Calculated properties

We ran LAK ΔSCF on r2SCAN geometries on an O atom (neighbours Ga at 1.88 Å (which has 5 O), Ga at 1.89 Å (4 O), Ga at 1.90 Å (4 O); 3.65 Å from the defect) at an O vacancy holding one H (charge +1; as H on metal; the missing O was bonded to 2 Ga and 1 Zn; nearest metals Ga at 1.9 Å, Ga at 2.0 Å, Ga at 3.2 Å, Ga at 3.3 Å and Zn at 3.5 Å) in amorphous Ga-Zn oxide (Ga:Zn = 5:1) (remark: not checked against measurements; a learned potential made the glass; without the cell's charged background, about 0.2 eV higher per unit of positive charge) and found that its XPS chemical shift ΔEb of the O 1s level relative to its mean in the defect-free film is 0.26 eV.

When Cu5/Ru(0001) (lowest-energy 2D structure, lying flat) is calculated with r2SCAN+rVV10, the smallest Cu-Cu separation within the cluster is 2.50 angstrom, the shortest interatomic distance to Ru in the surface is 2.48 angstrom, the net Bader charge of the cluster is 0.14 e, the cluster net spin magnetic moment from Hirshfeld analysis is 0.0 Bohr magnetons and the adhesion energy from a single-point free-cluster reference at the supported geometry (positive if bound) is 11.00 eV.

We ran PBEsol on an N vacancy in a stack of amorphous HfO2 between TiN(111) electrodes with 5.2 more O per nm² (1.1 Å inside the electrode from interface 1, at a site bonded to 6 Ti, 8.6×10¹³ per cm²) (remark: one site in one model; includes a wider rearrangement of the stack; not checked against measurements) and found that its E^f at EF of the metal electrode, vs. N2 molecules is 3.48 eV.

We ran ωB97M-V//ωB97X-D3(BJ) on gaseous TiHF2⁺ (cation of: difluorohydridotitanium) and found that its spin multiplicity of the lowest electronic state is 1.

When the reaction O-H* + MoO2Cl2 → O-MoOCl2(OH)* at a full inhibitor layer of acetic acid (bound by AcOH + OH* → C2H3O2* + H2O; 3.9 per nm²), less one molecule per cell, on amorphous Ta2O5 film surface with an areal OH density of 4.7/nm² (surface cell area 1.27 nm², p = 10 Pa) is calculated with transition-state theory on HSE06-D3(BJ)//r2SCAN+rVV10 (remark: not checked against measurements; from a constrained structure, not a true saddle; one patch of a glass that a learned potential made; the slab has a lower form; with estimated vibrations), the log10 k_fwd (k_fwd in s⁻¹, adsorbed reactant) at 400 °C is 1.4.

We ran optB88-vdW//rev-vdW-DF2 on Mo((CH3)3CNH)(NH3) adsorbed on Mo/N-terminated β-Mo2N(001) (remark: the same calculation in rev-vdW-DF2 missed its lab check) and found that its E_f (vs. Mo(s), CH4(g), NH3(g), H2(g)) is 1.38 eV.

We ran rev-vdW-DF2 on In_Se point defect in suspended monolayer 2H-MoSe2 and found that its ground-state charge for electron chemical potential at midgap is 0.00 e.

We ran r2SCAN-D4/SMD//B3LYP-D4 with no outer waters on the aqueous conversion of [B(H3SiO4)(OH)3]⁻ (tetrahedral, singlet, ligand bound by 1 O, protonated at O ×3) to [B(H2SiO4)(OH)2]⁻ (trigonal planar, singlet, ligand bound by 1 O, protonated at O ×2) (balanced by liquid water; ligand, in any protonation state: silicate) (remark: not checked against measurements) and found that its Gibbs energy change under standard-state conditions at 25 °C is 2.7 kJ mol⁻¹.

When ZrO2, tetragonal, S.G. P42/nmc, cation sites 3.12% Lu and 3.12% Ta (zero stress, one Zr30LuTaO64 special quasirandom structure (SQS)) is calculated with PBEsol (remark: not checked against measurements), the shortest pseudocubic lattice parameter is 5.069 angstrom, the intermediate-length cell edge in the pseudocubic setting is 5.073 angstrom and the pseudocubic long-axis length is 5.181 angstrom.

When Ni(111) slab with adsorbed atomic Zn is calculated with RPBE//rev-vdW-DF2 (remark: the same calculation in rev-vdW-DF2 missed its lab check on binding energies), the free energy of adsorption with harmonic vibrational contributions at 200 °C and 10 Pa is -0.11 eV, the free energy of adsorption with harmonic vibrational contributions at 300 °C and 10 Pa is 0.09 eV and the free energy of adsorption with harmonic vibrational contributions at 400 °C and 10 Pa is 0.29 eV.

We ran r2SCAN-D4//ωB97X-D3(BJ) on the gas-phase formation of GeH3Cl and AlHCl2 from GeH4 and AlCl3 via ligand exchange (remark: not checked against measurements; the saddle lies below the separated products) and found that its H(TS) − H(separated reactants) at 298 K on the singlet (S = 0) surface is 72.5 kJ mol⁻¹.

We ran LAK on r2SCAN geometries on a 3C-SiC crystal (F-43m) with 3.0×10²¹ bismuth atoms per cubic centimeter incorporated on 6.25% of its carbon sites (periodic dopants in charge state q = 0, undoped lattice parameters from r2SCAN, w/o SOC) (remark: not checked against measurements; the valence band edge is ill-defined) and found that its calculated mean energy of the lowest impurity band in the gap (above the valence band edge) is 0.08 eV, its calculated bottom of the lowest impurity band in the gap (above the valence band edge) is -0.18 eV, its calculated top of the lowest impurity band in the gap (above the valence band edge) is 0.65 eV, its filling of the lowest impurity band in the gap is 100 %, its share on Bi of the lowest impurity band in the gap is 34 % and its share on Bi's neighbors of the lowest impurity band in the gap is 19 %.